TmMg$_{3}$ [No. 221] by HSE06 => calculated band gap 0.0 eV
Zr2PtNiSi2 [R3m] by B3LYP => calculated band gap 1.8 eV
Cr$_{2}$VNb$_{2}$N$_{5}$ [No. 2], P$\bar{1}$ atomic arrangement by PBEsol+DMFT => calculated band gap 0.0 eV
NbRh8 [I4/mmm] by vdW-DF2 => calculated band gap 0.0 eV
CsTaBr$_{6}$ [No. 12], same cell size and shape as CsTaCl$_{6}$ by DD-RSH-CAM => calculated band gap 3.8 eV
RhAgIr6 [P4/mmm] by PBEsol => calculated band gap 0.0 eV
MnRhNiGa [Pmmm] by WC => calculated band gap 0.0 eV
Ga5AlN4As2 [Cm] by LDA => calculated band gap 0.0 eV
Hg$_{2}$Cd$_{4}$S$_{3}$Se$_{3}$ [No. 156], (0001) biaxial strain, ε = +0.8% by HSE06 => calculated band gap 1.0 eV
VHg$_{5}$Ag$_{2}$ [No. 139] by GAM => calculated band gap 0.0 eV
In2AsP [P1] by PBEsol+D3(BJ) (remark: doubtful: the gap is so narrow that the bands may be crossed or inverted) => calculated band gap 0.1 eV
Nb$_{4}$MoSi$_{3}$C$_{8}$ [No. 156], (0001) biaxial strain, ε = -0.8% by r2SCAN => calculated band gap 0.0 eV
Ca$_{2}$LaIn$_{9}$ [No. 139], I4/mmm ordering, 67% unlike pairs by r2SCAN+SOC => calculated band gap 0.0 eV
Ca$_{2}$Pd$_{2}$Ag [No. 15] by HSE06 => calculated band gap 0.0 eV
Ba$_{2}$LuBiO$_{6}$ [No. 12] by SCAN => calculated band gap 2.1 eV
La$_{5}$As$_{4}$Bi [No. 139], uniaxial strain ∥ [110]: -3% by HSE06 => calculated band gap 0.0 eV
NiTaNb$_{2}$W$_{4}$ [No. 12], (001) biaxial strain, ε$_{∥}$ = -3%, ε$_{⊥}$ = 0 by vdW-DF3-opt2 => calculated band gap 0.0 eV
PbSi$_{5}$ [No. 42] by TPSS => calculated band gap 0.0 eV
Zr$_{6}$RuGa$_{2}$ [No. 189] by HSE06 => calculated band gap 0.0 eV
C$_{6}$H$_{6}$N$_{4}$O$_{2}$ [No. 2], (001) biaxial strain, ε$_{∥}$ = +3%, ε$_{⊥}$ = 0 by HISS => calculated band gap 4.7 eV
CoTi$_{2}$S$_{4}$ [No. 12], under 2 GPa by HSE06 => calculated band gap 0.0 eV
HfMoS2Te2 [P3m1] by v2-sregTM => calculated band gap 0.0 eV
SrHOI [P63mc] by HSE06 => calculated band gap 4.6 eV
RbCrTeO6 [P312], at 10 GPa by LDA => calculated band gap 0.0 eV
CdFeIr$_{2}$ [No. 225] by HSE06 => calculated band gap 0.0 eV
NiTaMo$_{4}$ [No. 65] by r2SCAN => calculated band gap 0.0 eV
CaTaO2 [C2/m], on the lattice of CaVO2 by LDA => calculated band gap 0.0 eV
Ba2PtCuSb2 [P-6m2], +3% biaxial strain in the (0001) plane by TPSS => calculated band gap 0.0 eV
Na2Ge4O9 [Pca21] by HISS => calculated band gap 5.7 eV
Nb$_{4}$Ag$_{3}$ [No. 191], same cell size and shape as Nb$_{4}$Cu$_{3}$ by r2SCAN+D3(BJ)-ATM => calculated band gap 0.0 eV
Li$_{2}$CdSiS$_{2}$Se$_{2}$ [No. 6] by BEEF-vdW => calculated band gap 1.9 eV
Ga$_{2}$Al$_{2}$BP$_{5}$ [No. 160] by HSE06 => calculated band gap 1.7 eV